Simulation summary

Within AM05, sodium potassium niobate [Pmm2] (remark: doubtful: it includes the strain energy of another functional's geometry) is found to have a heat of formation of -2.48 eV/atom. Within OFR2, Ag3 Al2 Cu1 [Amm2] (remark: doubtful: it includes the strain energy of another functional's geometry) is found to have a heat of formation of -0.07 eV/atom. Within r²SCAN, Co1 Pt1 Si1 [P4/nmm] is found to have a heat of formation of -0.48 eV/atom. Co1 Fe7 [I4/mmm] was studied in LDA, where its heat of formation equals 0.01 eV/atom. Within LDA, C12H8AgN5O3 [C2] (remark: doubtful: it includes the strain energy of another functional's geometry) is found to have a heat of formation of -0.04 eV/atom. Within HSE06, strontium thioaluminate [I422] is found to have a heat of formation of -1.59 eV/atom. Within HSE06, VPdS2 [P-6m2] is found to have a heat of formation of -0.87 eV/atom. Within BEEF-vdW, C1 N4 Nb1 V4 [R3m] (remark: doubtful: it includes the strain energy of another functional's geometry) is found to have a heat of formation of -0.81 eV/atom. Mg1 N2 Zr1 [I4_1/amd] was studied in r²SCAN, where its heat of formation equals -1.67 eV/atom. Ga2 Lu2 N7 Sc3 [I4mm] was studied in MS0 (remark: doubtful: it includes the strain energy of another functional's geometry), where its heat of formation equals -1.35 eV/atom. Within GGA-PBEsol, Bi2 Ca2 Cs1 K1 [P4mm] is found to have a heat of formation of -0.73 eV/atom. Within rSCAN, BaSrGe4O6 [Amm2] (remark: doubtful: it includes the strain energy of another functional's geometry) is found to have a heat of formation of -2.02 eV/atom. Within GGA-PBEsol, Pt1 Sr1 Zn4 [P-6m2] is found to have a heat of formation of -0.39 eV/atom. Ag1 Co7 [Fm-3m] was studied in r2SCAN+rVV10, where its heat of formation equals 0.21 eV/atom. Au1 Mo1 Zr2 [P4/mmm] was studied in vdW-DF3-opt2, where its heat of formation equals -0.38 eV/atom. Ag1 Al4 Cu2 Ir1 [P3m1] was studied in GGA-PBEsol, where its heat of formation equals -0.36 eV/atom.